DFT results

clean molybdenum (110) surface, bis(ethylcyclopentadienyl)ruthenium adsorbed on a full inhibitor layer of acetylacetone (enol) (bound by Hacac → C5H7O2* + ½ H2; 3.3 per nm²), cell footprint 1.54 nm²
functional: transition-state theory on r²SCAN+rVV10
remark: not checked against measurements; with estimated vibrations
k_B T² d ln k_des/dT for molecular desorption at 250 °C: 0.56 eV
base-10 logarithm of the Arrhenius A factor for non-dissociative desorption in s⁻¹ at 250 °C: 18.2
log10 of the rate constant for non-dissociative desorption in s⁻¹ at 150 °C: 11.5
log10 of the rate constant for non-dissociative desorption in s⁻¹ at 250 °C: 12.8

gas-phase ion-pair formation e⁻ + GaMe3(SMe2) → GaMe2(SMe2)⁺ + CH3⁻ + e⁻
functional: PBE0-D3(BJ)//ωB97X-D3(BJ)
remark: not checked against measurements
E_th (thermochemical, 0 K): 8.13 eV

TiO2 in its rutile form, (111) film clamped to the lattice of RhO2, space group C2/m, the ideal rutile cell's axes a ≤ b, single domain at 0 K and fixed strain
functional: GGA-PBEsol
remark: the same calculation in r2SCAN+rVV10 missed its lab check; a very soft mode makes the permittivity uncertain normal to the film; its symmetry isn't settled; undoped rutile TiO2 comes out much too soft
lower bound on the mean static permittivity: 260
lower bound on the static permittivity normal to the film: 350
a-axis static dielectric constant: 139
static permittivity in the b direction: 139
lower bound on the static permittivity along c: 520

amorphous InGaZnO4, O atom (bonded to 2 In, 1 Ga and 1 Zn at 1.94 to 2.20 Å), defect-free, quenched sample 5
functional: r²SCAN
remark: such values missed their lab check; a learned potential made the glass
¹⁷O C_Q: -2.03 MHz
EFG asymmetry parameter η: 0.52

reaction of adsorbed RhF6 with adsorbed SiH3 to form adsorbed RhF5 and SiH3F on silicon-terminated RhSi(011) (MnP-type structure with b < a < c)
functional: rev-vdW-DF2
remark: this method missed its lab check; only an estimate, as no saddle converged
E_a relative to separately adsorbed reactants: 0.73 eV

isolated W adatom on W(110) with 0.25 ML of In substituted into the surface layer
functional: transition-state theory on RPBE with r²SCAN+rVV10's prefactor
remark: not checked against measurements; the adatom is metastable, as it's lower once it enters or rearranges the surface; the added element's arrangement is assumed; the prefactor is assumed, and may be tenfold off
rate constant k_ex(25 °C) per path for exchange with a surface atom: 7.9e-27 s⁻¹
rate constant k_ex(100 °C) per path for exchange with a surface atom: 5.2e-19 s⁻¹
rate constant k_ex(250 °C) per path for exchange with a surface atom: 4.2e-10 s⁻¹
rate constant k_ex(400 °C) per path for exchange with a surface atom: 3.6e-05 s⁻¹

the gas-phase reaction Hf(CH3)2Cp2 + Si(NH2)4 → Hf(NHSi(NH2)3)(CH3)Cp2 + CH4, second reactant: a molecular model of an amino group; surface modeled: silicon nitride
functional: PBE0-D3(BJ)//ωB97X-D3(BJ)
remark: not checked against measurements
ΔH‡(298 K) relative to separated reactants on the singlet surface: 52.6 kJ/mol

gaseous AlMe(Me-amd)⁻, anion of: (N,N'-dimethylacetamidinato)(methyl)aluminium
functional: ωB97M-V//ωB97X-D3(BJ)
spin multiplicity of the ground state: 1

[Ru(H2PO4)(H2O)5]2+ in water, octahedral, doublet, ligand bound by 1 phosphoryl O, protonated at phosphoryl O ×2; ligand, in any protonation state: phosphate
functional: B3LYP-D4/C-PCM with 12 explicit outer waters
⟨r(Ru–O_phosphoryl)⟩: 2.050 Å
average Ru–OH₂ bond length: 2.058 Å
number of hydrogen bonds accepted from the solute by outer-shell water molecules: 11
number of H-bonds accepted from outer-shell waters: 4

a shorted capacitor of tetragonal (P4mm) PbZr0.5Ti0.5O3 (001) between SrO-ended SrRuO3(001) electrodes, 17 cation planes thick, ending in (Zr,Ti)O2, ordered alloy, cubic perovskite SrRuO3 strained to fit the film, abrupt single-domain model
functional: TASK on r²SCAN+rVV10 geometries
remark: not checked against measurements; sensitive to spin; a band edge is near the Fermi level in r2SCAN+rVV10, so carriers may spill into the film
out-of-plane electric field in the film (negative when opposite to the polarization): -6.9 MV/cm

Al-terminated (001) surface of θ-CuAl2 with one first-layer Al atom replaced by Cu
functional: rev-vdW-DF2
remark: this method missed its lab check on pure metals
formation energy of substitutional Cu on the Al site (referenced to the elemental solids): 0.28 eV
solute segregation energy (zero at the corresponding site 4.7 Å deep, negative where this site is more stable): -0.02 eV

a-SiO2 with OH coverage of 4.1 nm⁻², C atom (bonded to H, C and N; one of 2 alike) of intact adsorbed 1,3-dimethylimidazol-2-ylidene, adsorbed at a surface density of 0.69 × 10¹⁴ per cm²
functional: HSE06 ΔSCF on r²SCAN+rVV10 geometries
remark: not checked against measurements; one small patch, and a learned potential made the glass; the surface is metastable, as it has a lower form; at best metastable, as a reacted form is lower
core-level C 1s binding-energy shift (relative to C bonded to H, C and N in gaseous IMe): 1.24 eV

Zr_Ru defect 4.2 Å below the Ru(0001) surface
functional: rev-vdW-DF2
vertical position of Zr above the clean surface's outermost atoms: -4.17 Å
Zr displacement from the ideal lattice site: 0.02 Å
distance from the zirconium atom to its nearest ruthenium neighbor: 2.72 Å
partial charge on Zr from Bader analysis: 1.40 e
maximum relaxation distance of any host atom: 0.11 Å

polar orthorhombic Hf0.5Zr0.5O2 (space group 29) with cation-site Ga at 6.25% and compensating O vacancies on 1.56% of the O sublattice, (001) epitaxial film, biaxial strain of -1%, alloy modelled by one Hf15Zr15Ga2O63 SQS, spatially uniform switching where the spacer layers turn polar and the polar layers turn into spacers
functional: GGA-PBEsol
remark: not checked against measurements
ferroelectric switching barrier: 44.6 meV per formula unit
energy of the switched state referenced to the as-built state, dopants staying on the same sites: 24.4 meV per formula unit
half of the polarisation reversal 2P_s along the c-axis: 49.2 μC/cm²

gaseous [CuCl]2
functional: PBE0-D3(BJ)
molecular dipole: 0.02 D
energy of the highest occupied molecular orbital: -6.96 eV
calculated ΔE_HOMO-LUMO: 4.87 eV
zero-point correction: 7.6 kJ/mol
standard molar entropy at 298 K: 335 J/(mol K)
calculated harmonic wavenumber of the strongest IR absorption band: 313 cm⁻¹

amorphous Si4O5N2, one NH3 molecule, at one cell's lowest site, centred 2.32 Å from the nearest atom of the undisturbed glass, closest contact N to Si 2.01 Å, at rest
functional: r²SCAN+rVV10
remark: a learned potential made the glass
rigid-host harmonic ω_max of the guest: 3520 cm⁻¹
2nd highest guest harmonic frequency in the frozen-host approximation: 3510 cm⁻¹
harmonic vibrational frequency of the guest's 3rd highest mode with the glass atoms frozen: 3400 cm⁻¹
4th highest harmonic eigenfrequency of the guest with the glass immobilised: 1620 cm⁻¹
5th highest harmonic eigenfrequency of the guest with the glass immobilised: 1600 cm⁻¹
6th highest harmonic eigenfrequency of the guest with the glass immobilised: 1310 cm⁻¹

the gas-phase insertion BCl3 + SiF2 → BCl2SiClF2
functional: ωB97X-D3(BJ)
reaction entropy change ΔS at 298 K and a pressure of 1 bar: -144.3 J/(mol K)
zero-point energy correction to the reaction enthalpy: 7.5 kJ/mol

single water molecule incorporated molecularly or as two hydroxyl groups in amorphous indium gallium zinc oxide (In:Ga:Zn = 1:2:1), at a site beside a void where it rests at charge 0 as two hydroxyls, with O bonded to Ga at 1.92 Å, Ga at 2.03 Å, and O bonded to Ga at 1.92 Å, Ga at 2.03 Å, Fermi level at the conduction band minimum, against water vapour
functional: r²SCAN
remark: a learned potential made the glass; not checked against measurements, and a related check on crystals missed; without dispersion; one site in one model; includes a lasting rearrangement of the glass
formation energy of the defect in the 0 charge state: -1.37 eV

amorphous InGaZnO_x (In/Ga/Zn molar ratio 3/1/2), In atom (bonded to 5 O; 2.86 Å from the defect) at interstitial H (charge +1; as a hydroxyl; nearest metals Zn at 2.3 Å, Zn at 2.3 Å, In at 2.6 Å, In at 2.9 Å and In at 3.0 Å)
functional: r²SCAN
remark: not checked against measurements; a learned potential made the glass; without the cell's charged background, about 0.2 eV higher per unit of positive charge; with the core hole its sign may differ
In 1s XPS binding energy shift (initial-state approximation) referenced to the mean of all In sites in the defect-free film: 0.14 eV
initial-state ΔBE(In 1s) vs. the same atom without the defect: 0.15 eV

monoclinic (P21/c) ZrO2 where Y and Sc occupy 6.25% and 6.25% of the cation sites and compensating vacancies occupy 3.12% of the O sites, fully relaxed Zr28Y2Sc2O62 supercell, one special quasi-random structure
functional: HSE06 on r²SCAN+rVV10 geometries
remark: not checked against measurements; a more distorted form of the stress-free polar phase is lower
relative energy (polar Pca2_1 phase = 0): -55.3 meV per formula unit

adsorbate-free Ir(111), Cl atom (bonded to 3 Ir of the surface) of reacted SiMe3Cl (split into C3H9Si (on Ir) and Cl (on Ir)), adsorbed at a surface density of 0.98 × 10¹⁴ per cm²
functional: PBEsol ΔSCF on r²SCAN+rVV10 geometries
remark: its lab check passed, but had no case like this; other products may be lower
Cl 2p3/2 XPS peak position on a Fermi-referenced binding-energy scale calibrated with one measured line: 198.91 eV

GaN (wurtzite), Mg content 8.33% and Si content 8.33% of cation sites, fully relaxed Ga40Mg4Si4N48 supercell, one special quasi-random structure
functional: r²SCAN
remark: not checked against measurements
static dielectric constant perpendicular to c at fixed strain: 9.65
low-frequency dielectric constant for E ∥ c, clamped cell: 10.70

amorphous ternary oxide containing indium and gallium in a mole ratio of 3 to 1, O atom (bonded to 2 In and 1 Ga; 3.44 Å from the defect) (the lower in shift of 2 such) at an O vacancy (charge 0; the missing O was bonded to 1 In and 2 Ga; nearest metals Ga at 2.0 Å, In at 2.0 Å, Ga at 2.7 Å, Ga at 3.2 Å and In at 3.5 Å)
functional: r²SCAN
remark: not checked against measurements; a learned potential made the glass; with the core hole its sign may differ
O 1s XPS binding energy shift (initial-state approximation) referenced to the mean of all O sites in the defect-free film: -0.46 eV
initial-state ΔBE(O 1s) vs. the same atom without the defect: -0.22 eV

2H-tungsten diselenide, tungsten-site germanium
functional: HSE
charge-state transition level (-/2-) referenced to the VBM: 0.92 eV
charge-state transition level (-/2-) under the CBM: 0.59 eV

LuPtIn intermetallic (space group No. 189), r²SCAN geometry
functional: GGA-PBEsol
resistivity–mean free path product for transport along a, constant-λ approximation: 22.2 ×10⁻¹⁶ Ω m²
(ρ₀λ)_c, constant mean free path: 9.32 ×10⁻¹⁶ Ω m²
constant-mean-free-path ρλ (harmonic mean over the three principal axes): 15.2 ×10⁻¹⁶ Ω m²

amorphous Ga-Zn oxide (Ga:Zn = 2:1), O atom (bonded to 2 Ga and 2 Zn; 2.77 Å from the defect) at an O vacancy (charge 0; the missing O was bonded to 1 Ga and 2 Zn; nearest metals Zn at 1.3 Å, Ga at 1.8 Å, Zn at 2.8 Å, Ga at 3.0 Å and Zn at 3.1 Å)
functional: LAK on r²SCAN geometries
remark: such values missed their lab check; a learned potential made the glass; includes a lasting rearrangement of the glass
¹⁷O C_Q: 3.44 MHz

4H-SiC (space group P63mc), interstitial Ta, 4H polytype, charge +3, atom: C with 3 Si at 1.86 to 1.98 Å and 1 Ta at 1.93 Å, 1.9 Å from the defect
functional: r²SCAN
ground-state q_Bader(C): -2.19 e
C Bader charge variation ΔQ with respect to the perfect lattice: 0.54 e

polar orthorhombic HfO2 (space group 29) with cation-site Al at 6.25% and compensating O vacancies on 1.56% of the O sublattice, (001) film, -1% biaxial strain, Hf30Al2O63 SQS cell, single domain, axis 1 = long axis, axis 3 ∥ P (fluorite reference)
functional: r²SCAN
remark: not checked against measurements
33 component of the piezoelectric stress tensor e: -1.06 C m⁻²
31 component of the piezoelectric stress tensor e: -1.77 C m⁻²
32 component of the piezoelectric stress tensor e: -1.59 C m⁻²
15 component of the piezoelectric stress tensor e: -0.33 C m⁻²
24 component of the piezoelectric stress tensor e: 0.91 C m⁻²

isolated slab with 8 metal-atom layers built from bulk ferroelectric Pca21 Hf0.5Zr0.5O2 in the (111) orientation, polar axis: c, ordering: alternate Hf/Zr planes, positive face: F⁻ added, negative face: O → F, count on each face: 1 per 45 Å² cell
functional: r²SCAN+rVV10
remark: not checked against measurements
layer-averaged bond length for cation layer 1 (layer 1 at the positive polar face): 2.123 Å
layer-averaged bond length for cation layer 2 (layer 1 at the positive polar face): 2.139 Å
layer-averaged bond length for cation layer 3 (layer 1 at the positive polar face): 2.140 Å
layer-averaged bond length for cation layer 4 (layer 1 at the positive polar face): 2.139 Å
layer-averaged bond length for cation layer 5 (layer 1 at the positive polar face): 2.139 Å
layer-averaged bond length for cation layer 6 (layer 1 at the positive polar face): 2.139 Å

non-polar orthorhombic Hf0.5Zr0.5O2 (space group Pbcn) doped with 6.25 cat.% Ce, epitaxially strained to the (111) plane of the polar phase at +2% biaxial strain, in its own lowest-energy orientation, single Hf15Zr15Ce2O64 SQS
functional: r²SCAN+rVV10
mean net Bader charge of Ce: 2.43 e
mean net Bader charge of Hf: 2.74 e
mean net Bader charge of Zr: 2.70 e
mean net Bader charge of O: -1.35 e

hydroxyl-terminated hexagonal La2O3(0001) with a surface OH density of 10.0 nm⁻², reaction O-H* + O-Hf(C5H5)(NMe2)2* → (O)2Hf(C5H5)(NMe2)* + HNMe2 (later ligand exchange; following O-H* + HfCp(NMe2)3 → O-Hf(C5H5)(NMe2)2* + HNMe2; the grafted Hf is bonded to one O and one OH of the surface), cell cross-section 1.20 nm² parallel to the surface
functional: rev-vdW-DF2//r²SCAN+rVV10
remark: not checked against measurements
energy of reaction to the separated products: 0.33 eV
ΔE_rxn (separated products, best site found): 0.25 eV
ΔE(ads. products), pre-desorption reaction energy: -0.19 eV
E_des of the gaseous product: 0.52 eV

WF6 adsorbed on Si0.5Ge0.5(100)-(2×1), with one H on each dimer atom, coverage 0.82 per nm², intact
functional: r²SCAN+rVV10
remark: not checked against measurements; the gap nearly closes, so it's sensitive to the cell and method; one random arrangement of the alloy
adsorption energy, defined as E(adsorbate/surface) − E(surface) − E(free adsorbate): -0.35 eV